Calculated properties

Within r2SCAN shifted to the HSE06 gap, Ca2OBrF in #12 is found to have an absorption threshold for vertical transitions at α = 1 μm⁻¹ of 5.45 eV, a calculated absorption edge offset above E_g of 0.28 eV, an absorption threshold for vertical transitions at α = 10 μm⁻¹ of 6.27 eV, a direct optical absorption coefficient α at λ = 589 nm of 0.00 per μm and an ideal solar conversion efficiency of a 0.5 micron thick PV cell without phonon-assisted absorption of 0.0 %. Within r2SCAN+rVV10 shifted to the HSE06 gap, SrGe2F6 in #12 is found to have an absorption threshold for vertical transitions at α = 1 μm⁻¹ of 5.48 eV, a calculated absorption edge offset above E_g of 0.51 eV, an absorption threshold for vertical transitions at α = 10 μm⁻¹ of 5.48 eV, a direct optical absorption coefficient α at λ = 589 nm of 0.00 per μm and an ideal solar conversion efficiency of a 0.5 micron thick PV cell without phonon-assisted absorption of 0.0 %. Within r2SCAN+U shifted to the HSE06 gap, YUO4 in #166 is found to have an absorption threshold for vertical transitions at α = 1 μm⁻¹ of 2.95 eV, a calculated absorption edge offset above E_g of 0.24 eV, an absorption threshold for vertical transitions at α = 10 μm⁻¹ of 4.91 eV, a direct optical absorption coefficient α at λ = 589 nm of 0.00 per μm and an ideal solar conversion efficiency of a 0.5 micron thick PV cell without phonon-assisted absorption of 4.6 %. AgMg4(AsO4)3 in #122 was studied in r2SCAN shifted to the HSE06 gap, where its absorption threshold for vertical transitions at α = 1 μm⁻¹ equals 5.04 eV, its calculated absorption edge offset above E_g equals 1.11 eV, its absorption threshold for vertical transitions at α = 10 μm⁻¹ equals 6.08 eV, its direct optical absorption coefficient α at λ = 589 nm equals 0.00 per μm and its ideal solar conversion efficiency of a 0.5 micron thick PV cell without phonon-assisted absorption equals 0.0 %.